DFT results

Q: What does r²SCAN give for Sc4NiRu2Sn [R-3m]?
A: The elastic tensor component C11 is 190 GPa, the elastic tensor component C12 is 99.0 GPa, the elastic tensor component C13 is 82.2 GPa, the elastic tensor component C33 is 193 GPa, the elastic tensor component C44 is 43.2 GPa and the elastic tensor component C14 is -15.2 GPa.

Task: estimate the r²SCAN result for SrMoO2N [No. 123].
Answer: elastic tensor component C11 381 GPa, elastic tensor component C12 118 GPa, elastic tensor component C13 111 GPa, elastic tensor component C33 476 GPa, elastic tensor component C44 108 GPa and elastic tensor component C66 100 GPa

Q: What does r2SCAN+rVV10 give for CuS2O5 [No. 15]?
A: The elastic tensor component C11 is 38.7 GPa, the elastic tensor component C12 is 8.5 GPa, the elastic tensor component C13 is 12.0 GPa, the elastic tensor component C22 is 37.6 GPa, the elastic tensor component C23 is 30.8 GPa and the elastic tensor component C33 is 42.8 GPa.

Q: What does r²SCAN give for HfSi2 [No. 70]?
A: The elastic tensor component C11 is 321 GPa, the elastic tensor component C12 is 31.0 GPa, the elastic tensor component C13 is 83.9 GPa, the elastic tensor component C22 is 282 GPa, the elastic tensor component C23 is 32.4 GPa and the elastic tensor component C33 is 396 GPa.

Q: What does r²SCAN give for V4MoCr5 [P4/mmm]?
A: The elastic tensor component C11 is 302 GPa, the elastic tensor component C12 is 60.2 GPa, the elastic tensor component C13 is 77.7 GPa, the elastic tensor component C33 is 294 GPa, the elastic tensor component C44 is 44.0 GPa and the elastic tensor component C66 is 57.0 GPa.

Task: estimate the r²SCAN result for CuSn(BO3)2 [No. 2].
Answer: elastic tensor component C44 54.9 GPa, elastic tensor component C55 54.5 GPa, elastic tensor component C66 106 GPa, elastic tensor component C14 -33.7 GPa, elastic tensor component C15 -4.2 GPa and elastic tensor component C16 21.3 GPa

Task: estimate the r2SCAN+rVV10 result for HfTaSe4 [No. 12].
Answer: elastic tensor component C46 -13.5 GPa

Q: What does r²SCAN give for TaAs [P-6m2]?
A: The elastic tensor component C11 is 262 GPa, the elastic tensor component C12 is 107 GPa, the elastic tensor component C13 is 148 GPa, the elastic tensor component C33 is 380 GPa and the elastic tensor component C44 is 186 GPa.

Q: What does r²SCAN give for TaW5 [No. 65]?
A: The elastic tensor component C44 is 131 GPa, the elastic tensor component C55 is 160 GPa and the elastic tensor component C66 is 130 GPa.

Q: What does r²SCAN give for Ba2MgGa2P4 [No. 12]?
A: The elastic tensor component C46 is 8.0 GPa.

Task: estimate the r²SCAN result for La2MnPt3Si4 [No. 115].
Answer: elastic tensor component C11 220 GPa, elastic tensor component C12 68.7 GPa, elastic tensor component C13 104 GPa, elastic tensor component C33 206 GPa, elastic tensor component C44 80.7 GPa and elastic tensor component C66 48.5 GPa

Q: What does r²SCAN give for YP5O14 [C2/c]?
A: The elastic tensor component C44 is 38.1 GPa, the elastic tensor component C55 is 43.4 GPa, the elastic tensor component C66 is 44.2 GPa, the elastic tensor component C15 is 18.0 GPa, the elastic tensor component C25 is -3.1 GPa and the elastic tensor component C35 is 14.4 GPa.

Q: What does r2SCAN+rVV10 give for PtAu2F8 [No. 2]?
A: The elastic tensor component C24 is 1.4 GPa, the elastic tensor component C25 is 0.9 GPa, the elastic tensor component C26 is 7.1 GPa, the elastic tensor component C34 is 4.7 GPa, the elastic tensor component C35 is 7.2 GPa and the elastic tensor component C36 is 7.1 GPa.

Task: estimate the r²SCAN result for La2MgZn2 [Cmmm].
Answer: elastic tensor component C11 70.9 GPa, elastic tensor component C12 40.4 GPa, elastic tensor component C13 35.1 GPa, elastic tensor component C22 54.0 GPa, elastic tensor component C23 31.7 GPa and elastic tensor component C33 35.6 GPa

Task: estimate the r2SCAN+rVV10 result for Ca2LaBiN [No. 123].
Answer: elastic tensor component C11 113 GPa, elastic tensor component C12 43.1 GPa, elastic tensor component C13 35.7 GPa, elastic tensor component C33 140 GPa, elastic tensor component C44 38.7 GPa and elastic tensor component C66 58.9 GPa

Task: estimate the r²SCAN result for MgIn19 [No. 123].
Answer: elastic tensor component C11 42.5 GPa, elastic tensor component C12 40.4 GPa, elastic tensor component C13 44.9 GPa, elastic tensor component C33 37.8 GPa, elastic tensor component C44 4.9 GPa and elastic tensor component C66 7.8 GPa

Task: estimate the r2SCAN+U result for NiVO3 [No. 2].
Answer: elastic tensor component C45 -0.1 GPa, elastic tensor component C46 2.6 GPa and elastic tensor component C56 -0.7 GPa

Q: What does r²SCAN give for MnNi6Rh2 [No. 12]?
A: The elastic tensor component C44 is 144 GPa, the elastic tensor component C55 is 120 GPa, the elastic tensor component C66 is 138 GPa, the elastic tensor component C15 is -3.8 GPa, the elastic tensor component C25 is -0.7 GPa and the elastic tensor component C35 is -0.7 GPa.

Task: estimate the r2SCAN+rVV10 result for Sr2CuGa [No. 160].
Answer: elastic tensor component C11 53.0 GPa, elastic tensor component C12 18.4 GPa, elastic tensor component C13 12.2 GPa, elastic tensor component C33 25.3 GPa, elastic tensor component C44 5.9 GPa and elastic tensor component C14 2.5 GPa

Q: What does r2SCAN+U give for Sr6MnIn(BO3)6 [No. 2]?
A: The elastic tensor component C11 is 151 GPa, the elastic tensor component C12 is 67.8 GPa, the elastic tensor component C13 is 57.1 GPa, the elastic tensor component C22 is 148 GPa, the elastic tensor component C23 is 72.7 GPa and the elastic tensor component C33 is 165 GPa.

Task: estimate the r²SCAN result for K2MoH7 [C2/c].
Answer: elastic tensor component C11 72.1 GPa, elastic tensor component C12 22.3 GPa, elastic tensor component C13 26.1 GPa, elastic tensor component C22 70.4 GPa, elastic tensor component C23 14.8 GPa and elastic tensor component C33 94.0 GPa

Task: estimate the r²SCAN result for Y6C2OS3 [No. 12].
Answer: elastic tensor component C11 211 GPa, elastic tensor component C12 62.8 GPa, elastic tensor component C13 67.5 GPa, elastic tensor component C22 212 GPa, elastic tensor component C23 67.7 GPa and elastic tensor component C33 205 GPa

Task: estimate the r2SCAN+U result for Cr3(P2O7)2 [P-1].
Answer: elastic tensor component C44 81.7 GPa, elastic tensor component C55 63.6 GPa, elastic tensor component C66 81.2 GPa, elastic tensor component C14 -3.7 GPa, elastic tensor component C15 4.3 GPa and elastic tensor component C16 -12.3 GPa

Task: estimate the r2SCAN+rVV10 result for C15H18N2 [No. 2].
Answer: elastic tensor component C44 9.5 GPa, elastic tensor component C55 4.9 GPa, elastic tensor component C66 2.1 GPa, elastic tensor component C14 -0.5 GPa, elastic tensor component C15 -3.3 GPa and elastic tensor component C16 -1.9 GPa

Q: What does r²SCAN give for NiPtGa6 [No. 12]?
A: The elastic tensor component C44 is 14.1 GPa, the elastic tensor component C55 is 39.0 GPa, the elastic tensor component C66 is 29.2 GPa, the elastic tensor component C15 is 44.4 GPa, the elastic tensor component C25 is 1.1 GPa and the elastic tensor component C35 is 17.7 GPa.

Task: estimate the r²SCAN result for CoMnS3 [No. 2].
Answer: elastic tensor component C24 -4.5 GPa, elastic tensor component C25 -5.6 GPa, elastic tensor component C26 -0.8 GPa, elastic tensor component C34 -19.3 GPa, elastic tensor component C35 -11.4 GPa and elastic tensor component C36 -2.4 GPa

Task: estimate the r2SCAN+U result for Co2(OH)3Br [No. 12].
Answer: elastic tensor component C11 99.8 GPa, elastic tensor component C12 56.4 GPa, elastic tensor component C13 37.4 GPa, elastic tensor component C22 91.1 GPa, elastic tensor component C23 34.3 GPa and elastic tensor component C33 111 GPa

Q: What does r2SCAN+rVV10 give for SrPtSb2 [No. 11]?
A: The elastic tensor component C44 is 17.5 GPa, the elastic tensor component C55 is 26.7 GPa, the elastic tensor component C66 is 21.3 GPa, the elastic tensor component C15 is -0.3 GPa, the elastic tensor component C25 is 0.5 GPa and the elastic tensor component C35 is 1.1 GPa.

Q: What does r²SCAN give for Ti6IrN [No. 2]?
A: The elastic tensor component C24 is -18.9 GPa, the elastic tensor component C25 is 12.4 GPa, the elastic tensor component C26 is -5.5 GPa, the elastic tensor component C34 is 6.5 GPa, the elastic tensor component C35 is 11.0 GPa and the elastic tensor component C36 is 12.2 GPa.

Q: What does r²SCAN give for Li2CrO4 [No. 148]?
A: The elastic tensor component C15 is -0.7 GPa.

Q: What does r²SCAN give for SrPdPtGa2 [P4/nmm]?
A: The elastic tensor component C11 is 136 GPa, the elastic tensor component C12 is 67.6 GPa, the elastic tensor component C13 is 89.4 GPa, the elastic tensor component C33 is 125 GPa, the elastic tensor component C44 is 33.7 GPa and the elastic tensor component C66 is 10.6 GPa.

Task: estimate the r²SCAN result for La2MnNiSi4 [No. 38].
Answer: elastic tensor component C11 168 GPa, elastic tensor component C12 54.9 GPa, elastic tensor component C13 75.3 GPa, elastic tensor component C22 173 GPa, elastic tensor component C23 63.8 GPa and elastic tensor component C33 173 GPa